Crystal  System  Method  Electron affinity χ [eV]
Hf2TeSeS2  nanosheet, under an in-plane biaxial strain of +1%  DFT-r2SCAN  4.9